r2SCAN+U predicts that Ba4CaMn2MoO12 [R3m, rhombohedral] has an energy above hull of 11 meV/atom and a density of 5.70 g/cm³.
r2SCAN+rVV10 predicts that Cu2CdSnTe3S [Cm] has an energy above hull of 32 meV/atom, a cohesive energy of 3.25 eV/atom, a density of 5.88 g/cm³ and a formation energy with spin-orbit coupling of -0.289 eV/atom.
DFT (r2SCAN) gives Na5Co2S4Br [I4mm] an energy above hull of 0.0 meV/atom, a cohesive energy of 3.46 eV/atom and a density of 2.85 g/cm³.
r2SCAN+rVV10 predicts that calcium hydride iodide (CaHI) [P4/nmm, tetragonal] has an energy above hull of 0.0 meV/atom, a cohesive energy of 3.31 eV/atom, a density of 3.97 g/cm³ and a formation energy with spin-orbit coupling of -1.296 eV/atom. Experimentally, it has a density of 3.65 g/cm³ (PbClF type, 298 K).